{"formula": "lone Mg adatom on the H-terminated 4H-SiC(0001) surface, one H per top-layer Si", "case": "unreacted with the surface", "xc": "rev-vdW-DF2", "remark": "the same calculation in r2SCAN+rVV10 missed its lab check", "energy gain on adsorption of an isolated atom, E(slab) + E(free atom) − E(adatom/slab) [eV]": 0.12}
{"formula": "a single Nb adatom on bare RuO2(110)", "case": "including any reaction with the surface", "xc": "DFT-PBEsol", "remark": "the same calculation in r2SCAN+rVV10 missed its lab check; it reacts with the surface, and a lower structure may well be missing; the program warned about an electronic state; the slab's magnetism may be an artefact", "energy gain on adsorption of an isolated atom, E(slab) + E(free atom) − E(adatom/slab) [eV]": 10.46}